Simulation summary

Crystal, Case, Functional, Remark, Result
Al-terminated θ-CuAl2(110) / one sheet of h-BN / Al-terminated θ-CuAl2(110) junction, "bottom first, surface-cell ratio 1:4:1, strained no more than 2.2%, each crystal rotated 28° then 28° from the previous one measured between close-packed rows, zigzag rows of the sheet", r2SCAN+rVV10, an idealized interface, interlayer spacing (between the lower CuAl2 and the h-BN) 3.10 Å; shortest Al-B distance (between the lower CuAl2 and the h-BN) 3.40 Å; shortest Al-N distance (between the lower CuAl2 and the h-BN) 3.04 Å; shortest Cu-B distance (between the lower CuAl2 and the h-BN) 3.80 Å; shortest Cu-N distance (between the lower CuAl2 and the h-BN) 3.55 Å
hcp Ru(0001) / 4 atomic planes of bcc Mo(110) / hcp Ru(0001) junction, "films in order from the bottom, supercell of 15/14/15 surface cells, strained ≤ 1.8% to match, close-packed rows of each film at 11° then 11° to those of the film below", r2SCAN, an idealized interface, interlayer spacing (between the Mo and the upper Ru) 2.28 Å; shortest Mo-Ru distance (between the Mo and the upper Ru) 2.45 Å
Si-terminated fluorite CoSi2(111) / one sheet of graphene / Si-terminated fluorite CoSi2(111) junction, "listed from the bottom up, matched at 3:7:3 surface cells, each crystal's close-packed rows turned from the last one's by 11° then 11°, the two leads aligned, taking the sheet's zigzag rows", r2SCAN+rVV10, an idealized interface, interlayer spacing (between the lower CoSi2 and the graphene) 3.38 Å; shortest Si-C distance (between the lower CoSi2 and the graphene) 3.41 Å
Cu(111)/VSi₂(0001) (fcc/C40) heterointerface, "bottom layer first, 3 lower to 1 upper surface cells, strain at most 1.7%, close-packed rows parallel", r2SCAN, an idealized interface, interlayer spacing (between the lower Cu and the upper VSi2) 2.07 Å; shortest Cu-Si distance (between the lower Cu and the upper VSi2) 2.45 Å; shortest Cu-V distance (between the lower Cu and the upper VSi2) 2.62 Å
all-(111) fcc Al/rock-salt TaN/fcc Al junction with 7 atomic planes of N-terminated TaN, "stack listed bottom to top, 16:13:16 surface unit cells, maximum strain 0.5%, twist between close-packed rows of successive crystals 14° then 14°, leads aligned", r2SCAN, an idealized interface, interlayer spacing (between the TaN and the upper Al) 1.85 Å; shortest N-Al distance (between the TaN and the upper Al) 1.86 Å; shortest Ta-Al distance (between the TaN and the upper Al) 3.26 Å
Al-terminated θ-CuAl2(110) / 4 atomic planes of bcc Ta(110) / Al-terminated θ-CuAl2(110) junction, "films in order from the bottom, supercell of 4/10/4 surface cells, strained ≤ 1.8% to match, close-packed rows of each film at 3° then 3° to those of the film below", r2SCAN, an idealized interface; a layer is distorted or partly rebuilt; a lower structure may exist, interlayer spacing (between the Ta and the upper CuAl2) 1.86 Å; shortest Ta-Al distance (between the Ta and the upper CuAl2) 2.59 Å; shortest Ta-Cu distance (between the Ta and the upper CuAl2) 2.79 Å
the hcp Ru(0001) / C54 TiSi2(001) junction, "listed from the bottom up, matched at 3:1 surface cells, strained by up to 1%, close-packed rows parallel, with a the shortest axis and c the longest", r2SCAN, an idealized interface, interlayer spacing (between the lower Ru and the upper TiSi2) 2.05 Å; shortest Ru-Si distance (between the lower Ru and the upper TiSi2) 2.36 Å; shortest Ru-Ti distance (between the lower Ru and the upper TiSi2) 2.57 Å
the C54 TiSi2(001) / 4 atomic planes of Mo2N (fcc metal with ordered N in half of its octahedral holes)(001) / C54 TiSi2(001) junction, "listed from the bottom up, matched at 7:8:7 surface cells, strained by up to 2%, each crystal's close-packed rows turned from the last one's by 14° then 14°, with a the shortest axis and c the longest", r2SCAN, an idealized interface, interlayer spacing (between the Mo2N and the upper TiSi2) 2.28 Å; shortest N-Si distance (between the Mo2N and the upper TiSi2) 2.94 Å; shortest N-Ti distance (between the Mo2N and the upper TiSi2) 2.15 Å; shortest Mo-Si distance (between the Mo2N and the upper TiSi2) 2.42 Å; shortest Mo-Ti distance (between the Mo2N and the upper TiSi2) 2.63 Å
the CsCl-type RhAl(110) / 4 atomic planes of rock-salt TiN(001) / CsCl-type RhAl(110) junction, "listed from the bottom up, matched at 7:10:7 surface cells, strained by up to 1%, each crystal's close-packed rows turned from the last one's by 9° then 9°", r2SCAN, an idealized interface, interlayer spacing (between the lower RhAl and the TiN) 2.51 Å; shortest Al-N distance (between the lower RhAl and the TiN) 2.11 Å; shortest Al-Ti distance (between the lower RhAl and the TiN) 2.86 Å; shortest Rh-N distance (between the lower RhAl and the TiN) 2.24 Å; shortest Rh-Ti distance (between the lower RhAl and the TiN) 2.45 Å
D023 Al3Zr(114) / 7 atomic planes of Ta-terminated rock-salt TaN(111) / D023 Al3Zr(114) junction, "stack listed bottom to top, 1:7:1 surface unit cells, maximum strain 3.5%, twist between close-packed rows of successive crystals 26° then 26°, leads aligned", r2SCAN, an idealized interface, interlayer spacing (between the lower Al3Zr and the TaN) 2.39 Å; shortest Al-N distance (between the lower Al3Zr and the TaN) 3.50 Å; shortest Al-Ta distance (between the lower Al3Zr and the TaN) 2.64 Å; shortest Zr-Ta distance (between the lower Al3Zr and the TaN) 2.87 Å
fcc Ir(111) / 1 atomic plane of bcc W(110) / fcc Ir(111) junction, "bottom/middle/top, surface cell ratio 15:14:15, ε_max = 1.8%, in-plane rotation of close-packed rows between adjacent crystals 11° (lower interface), 11° (upper interface), twin-related leads", r2SCAN, an idealized interface; a layer is distorted or partly rebuilt, interlayer spacing (between the W and the upper Ir) 2.18 Å; shortest W-Ir distance (between the W and the upper Ir) 2.67 Å
the CsCl-type RuAl(110) / 4 atomic planes of bcc W(110) / CsCl-type RuAl(110) junction, "listed from the bottom up, matched at 2:4:2 surface cells, strained by up to 3.9%, close-packed rows parallel", r2SCAN, an idealized interface, interlayer spacing (between the W and the upper RuAl) 2.22 Å; shortest W-Al distance (between the W and the upper RuAl) 2.78 Å; shortest W-Ru distance (between the W and the upper RuAl) 2.61 Å
the hcp Ru(0001) / CsCl-type NiAl(110) junction, "listed from the bottom up, matched at 11:6 surface cells, strained by up to 1.7%, close-packed rows parallel", r2SCAN, an idealized interface, interlayer spacing (between the lower Ru and the upper NiAl) 2.19 Å; shortest Ru-Al distance (between the lower Ru and the upper NiAl) 2.53 Å; shortest Ru-Ni distance (between the lower Ru and the upper NiAl) 2.55 Å
the bcc W(110) / C54 TiSi2(001) junction, "listed from the bottom up, matched at 11:4 surface cells, strained by up to 1.7%, each crystal's close-packed rows turned from the last one's by 12°, with a the shortest axis and c the longest", r2SCAN, an idealized interface, interlayer spacing (between the lower W and the upper TiSi2) 2.25 Å; shortest W-Si distance (between the lower W and the upper TiSi2) 2.46 Å; shortest W-Ti distance (between the lower W and the upper TiSi2) 2.57 Å
the bcc Mo(110) / 3 atomic planes of Ta-terminated rock-salt TaN(111) / hcp Ru(0001) junction, "listed from the bottom up, matched at 10:9:12 surface cells, strained by up to 2.5%, each crystal's close-packed rows turned from the last one's by 0° then 29°", r2SCAN, an idealized interface, interlayer spacing (between the TaN and the upper Ru) 2.24 Å; shortest N-Ru distance (between the TaN and the upper Ru) 3.61 Å; shortest Ta-Ru distance (between the TaN and the upper Ru) 2.45 Å
Ru(0001)/Rh(111) interface (hcp/fcc), "listed from the bottom up, strained by up to 0.3%, each crystal's close-packed rows turned from the last one's by 22°", r2SCAN, an idealized interface, interlayer spacing (between the lower Ru and the upper Rh) 2.14 Å; shortest Ru-Rh distance (between the lower Ru and the upper Rh) 2.61 Å
fcc Rh(111) / one sheet of graphene / fcc Rh(111) junction, "listed from the bottom up, matched at 13:16:13 surface cells, strained by up to 0.8%, each crystal's close-packed rows turned from the last one's by 14° then 14°, the two leads aligned, taking the sheet's zigzag rows", r2SCAN+rVV10, an idealized interface; a layer is distorted or partly rebuilt, interlayer spacing (between the lower Rh and the graphene) 2.45 Å; shortest Rh-C distance (between the lower Rh and the graphene) 2.08 Å
hcp Ru(0001)/TaC(001)/hcp Ru(0001) sandwich with 4 atomic layers of rock-salt TaC, "films in order from the bottom, supercell of 5/3/5 surface cells, strained ≤ 2.5% to match, close-packed rows of each film at 14° then 14° to those of the film below", r2SCAN, an idealized interface; a lower structure may exist, interlayer spacing (between the lower Ru and the TaC) 2.22 Å; shortest Ru-C distance (between the lower Ru and the TaC) 2.13 Å; shortest Ru-Ta distance (between the lower Ru and the TaC) 2.54 Å
(001)-oriented fcc Cu/fcc Rh bimetallic interface, "listed from the bottom up, coherent, strained by up to 3.1%, close-packed rows parallel", r2SCAN, an idealized interface, interlayer spacing (between the lower Cu and the upper Rh) 1.88 Å; shortest Cu-Rh distance (between the lower Cu and the upper Rh) 2.63 Å
bcc W(110) / Pd3Si-terminated Fe2P-type Pd2Si(0001) junction, "bottom-to-top order, 21:4 surface-cell match, maximum strain 1.9%, 14° twist between close-packed rows of successive crystals", r2SCAN, an idealized interface, interlayer spacing (between the lower W and the upper Pd2Si) 2.24 Å; shortest W-Si distance (between the lower W and the upper Pd2Si) 2.47 Å; shortest W-Pd distance (between the lower W and the upper Pd2Si) 2.63 Å
C40 NbSi2(0001) / 4 atomic planes of hcp Ru(0001) / C40 NbSi2(0001) junction, "listed bottom to top, 1:3:1 surface-cell match, strain ≤ 1.6%, close-packed rows parallel", r2SCAN, an idealized interface, interlayer spacing (between the Ru and the upper NbSi2) 2.11 Å; shortest Ru-Si distance (between the Ru and the upper NbSi2) 2.37 Å; shortest Ru-Nb distance (between the Ru and the upper NbSi2) 2.67 Å
MnP-type NiSi(010) / Si-terminated fluorite NiSi2(111) junction, "bottom-to-top order, 4:9 surface-cell match, maximum strain 1.7%, 13° twist between close-packed rows of successive crystals", r2SCAN, an idealized interface, interlayer spacing (between the lower NiSi and the upper NiSi2) 1.85 Å; shortest Si-Si distance (between the lower NiSi and the upper NiSi2) 2.29 Å; shortest Si-Ni distance (between the lower NiSi and the upper NiSi2) 2.36 Å; shortest Ni-Si distance (between the lower NiSi and the upper NiSi2) 2.20 Å; shortest Ni-Ni distance (between the lower NiSi and the upper NiSi2) 2.44 Å
all-(111) fcc Al/rock-salt TiN/fcc Al junction with 7 atomic planes of Ti-terminated TiN, "listed from the bottom up, strained by up to 3.7%, close-packed rows parallel, the two leads twinned", r2SCAN, an idealized interface, interlayer spacing (between the TiN and the upper Al) 2.25 Å; shortest N-Al distance (between the TiN and the upper Al) 3.81 Å; shortest Ti-Al distance (between the TiN and the upper Al) 2.80 Å
the fcc Ir(111) / one sheet of graphene / fcc Ir(111) junction, "listed from the bottom up, matched at 13:16:13 surface cells, strained by up to 0.2%, each crystal's close-packed rows turned from the last one's by 14° then 14°, the two leads aligned, taking the sheet's zigzag rows", r2SCAN+rVV10, an idealized interface; a layer is distorted or partly rebuilt; a lower structure may exist, interlayer spacing (between the lower Ir and the graphene) 2.49 Å; shortest Ir-C distance (between the lower Ir and the graphene) 2.12 Å
C54 TiSi2(001) / 4 atomic planes of bcc Mo(110) / C54 TiSi2(001) junction, "bottom/middle/top, coincidence cell of 4:11:4 surface cells, strained by ≤ 2.6%, close-packed rows at 13° (middle vs bottom) and 13° (top vs middle), c > b > a", r2SCAN, an idealized interface, interlayer spacing (between the Mo and the upper TiSi2) 2.23 Å; shortest Mo-Si distance (between the Mo and the upper TiSi2) 2.44 Å; shortest Mo-Ti distance (between the Mo and the upper TiSi2) 2.54 Å
CsCl-type NiAl(110)–rock-salt TaN(111)–CsCl-type NiAl(110) trilayer with 15 atomic planes of Ta-terminated TaN, "films in order from the bottom, supercell of 8/11/8 surface cells, strained ≤ 2.4% to match, close-packed rows of each film at 8° then 8° to those of the film below", r2SCAN, an idealized interface; a layer is distorted or partly rebuilt; a lower structure may exist, interlayer spacing (between the TaN and the upper NiAl) 2.28 Å; shortest N-Al distance (between the TaN and the upper NiAl) 3.57 Å; shortest N-Ni distance (between the TaN and the upper NiAl) 3.44 Å; shortest Ta-Al distance (between the TaN and the upper NiAl) 2.64 Å; shortest Ta-Ni distance (between the TaN and the upper NiAl) 2.48 Å
bcc Mo(110) / 3 atomic planes of N-terminated rock-salt TiN(111) / bcc W(110) junction, "listed bottom to top, 10:9:10 surface-cell match, strain ≤ 1.1%, close-packed rows parallel", r2SCAN, an idealized interface, interlayer spacing (between the TiN and the upper W) 1.27 Å; shortest N-W distance (between the TiN and the upper W) 2.07 Å; shortest Ti-W distance (between the TiN and the upper W) 2.86 Å
junction of 4 hcp Re(0001) monolayers sandwiched between bcc Mo(110) electrodes, "films in order from the bottom, supercell of 14/15/14 surface cells, strained ≤ 0.9% to match, close-packed rows of each film at 11° then 11° to those of the film below", r2SCAN, an idealized interface, interlayer spacing (between the lower Mo and the Re) 2.33 Å; shortest Mo-Re distance (between the lower Mo and the Re) 2.54 Å
the Ti-terminated rock-salt TiN(111) / bcc Mo(110) junction, "listed from the bottom up, matched at 9:10 surface cells, strained by up to 0.7%, close-packed rows parallel", r2SCAN, an idealized interface, interlayer spacing (between the lower TiN and the upper Mo) 2.34 Å; shortest N-Mo distance (between the lower TiN and the upper Mo) 3.57 Å; shortest Ti-Mo distance (between the lower TiN and the upper Mo) 2.70 Å
fcc Cu(111) / Al3-terminated C15 Al2La(111) junction, "bottom-to-top order, 16:3 surface-cell match, maximum strain 0.8%, 30° twist between close-packed rows of successive crystals", r2SCAN, an idealized interface; a lower structure may exist, interlayer spacing (between the lower Cu and the upper Al2La) 2.04 Å; shortest Cu-Al distance (between the lower Cu and the upper Al2La) 2.35 Å; shortest Cu-La distance (between the lower Cu and the upper Al2La) 3.39 Å
"Mo/TaN/Mo sandwich with bcc (110) metal and a 11-plane, Ta-terminated B1 TaN(111) interlayer", "films in order from the bottom, supercell of 6/5/6 surface cells, strained ≤ 0.9% to match, close-packed rows of each film at 19° then 19° to those of the film below", r2SCAN, an idealized interface, interlayer spacing (between the TaN and the upper Mo) 2.39 Å; shortest N-Mo distance (between the TaN and the upper Mo) 3.75 Å; shortest Ta-Mo distance (between the TaN and the upper Mo) 2.63 Å
the Si-terminated fluorite NiSi2(111) / 7 atomic planes of Ti-terminated rock-salt TiN(111) / Si-terminated fluorite NiSi2(111) junction, "listed from the bottom up, matched at 7:12:7 surface cells, strained by up to 1.9%, each crystal's close-packed rows turned from the last one's by 11° then 11°, the two leads twinned", r2SCAN, an idealized interface, interlayer spacing (between the lower NiSi2 and the TiN) 2.11 Å; shortest Si-N distance (between the lower NiSi2 and the TiN) 3.33 Å; shortest Si-Ti distance (between the lower NiSi2 and the TiN) 2.40 Å; shortest Ni-Ti distance (between the lower NiSi2 and the TiN) 2.96 Å